Simulation summary

When a Zn atom (bonded to 4 O; 2.16 Å from the defect) at interstitial H (charge -1; as a hydroxyl; nearest metals Zn at 2.2 Å, Zn at 2.4 Å, Zn at 2.4 Å, Zn at 2.4 Å and Zn at 2.7 Å) in Ga-Zn-O in the amorphous phase (Ga:Zn at. ratio 1:2) is calculated with HSE06 on r2SCAN geometries (remark: such values missed their lab check; a learned potential made the glass; metals trap two of the electrons, and in HSE06 such forms are almost never as stable as charge +1; includes a lasting rearrangement of the glass), the QCC C_Q for Zn-67 is -13.5 MHz. We ran HSE06 on r2SCAN geometries on a Zn atom (neighbours O at 1.87, 1.93 and 2.15 Å; H at 1.76 Å; nearest metal Zn at 2.58 Å; 1.76 Å from the defect) at an O vacancy holding one H (charge -1; as H on metal; the missing O was bonded to 4 Zn; nearest metals Zn at 1.9 Å, Zn at 1.9 Å, Zn at 2.0 Å, Zn at 2.5 Å and In at 3.0 Å) in In-Zn-O in the amorphous phase (In:Zn at. ratio 1:5) (remark: such values missed their lab check; a learned potential made the glass; it may ionize in a larger cell; metals trap two of the electrons, and in HSE06 such forms are almost never as stable as charge +1) and found that its QCC C_Q for Zn-67 is -28.3 MHz and its quadrupolar asymmetry is 0.76. We ran LAK on r2SCAN geometries on a Zn atom (bonded to 4 O at 1.89 to 2.09 Å) in In-Zn-O in the amorphous phase (In:Zn at. ratio 1:1) (defect-free, melt-quenched sample 7) (remark: such values missed their lab check; a learned potential made the glass) and found that its QCC C_Q for Zn-67 is 28.5 MHz. We ran LAK on r2SCAN geometries on a Zn atom (bonded to 4 O; 3.95 Å from the defect) at an O vacancy holding two H (charge 0; as two H on metals; the missing O was bonded to 3 In and 1 Zn; nearest metals In at 1.7 Å, Zn at 2.3 Å, In at 2.4 Å, In at 2.7 Å and In at 3.6 Å) in amorphous In-Zn oxide (In:Zn = 1:3) (remark: such values missed their lab check; a learned potential made the glass) and found that its QCC C_Q for Zn-67 is 19.7 MHz. When a Zn atom (bonded to 4 O; 3.14 Å from the defect) at an O vacancy (charge +2; the missing O was bonded to 2 In and 2 Zn; nearest metals Zn at 1.9 Å, In at 1.9 Å, Zn at 2.0 Å, In at 2.5 Å and Zn at 3.0 Å) in In-Zn-O in the amorphous phase (In:Zn at. ratio 1:2) is calculated with LAK on r2SCAN geometries (remark: such values missed their lab check; a learned potential made the glass), the QCC C_Q for Zn-67 is 12.4 MHz. When a Zn atom (bonded to 4 O at 1.92 to 1.99 Å) in amorphous In-Ga-Zn-O (In:Ga:Zn = 1:3:6) (defect-free, melt-quenched sample 7) is calculated with r2SCAN with semicore states (remark: such values missed their lab check; a learned potential made the glass), the QCC C_Q for Zn-67 is 16.8 MHz. When a Zn atom (bonded to 5 O; 3.85 Å from the defect) at an O vacancy holding one H (charge +1; as H on metal; the missing O was bonded to 1 Ga and 2 Zn; nearest metals Ga at 1.8 Å, Zn at 2.1 Å, Zn at 2.8 Å, Zn at 3.2 Å and Zn at 3.3 Å) in amorphous In-Ga-Zn-O (In:Ga:Zn = 1:1:4) is calculated with r2SCAN meta-GGA (remark: such values missed their lab check; a learned potential made the glass), the QCC C_Q for Zn-67 is 16.5 MHz and the quadrupolar asymmetry is 0.77. We ran LAK on r2SCAN geometries on a Zn atom (bonded to 4 O at 1.91 to 2.24 Å) in amorphous In-Ga-Zn-O (In:Ga:Zn = 2:1:3) (defect-free, melt-quenched sample 7) (remark: such values missed their lab check; a learned potential made the glass) and found that its QCC C_Q for Zn-67 is 33.5 MHz.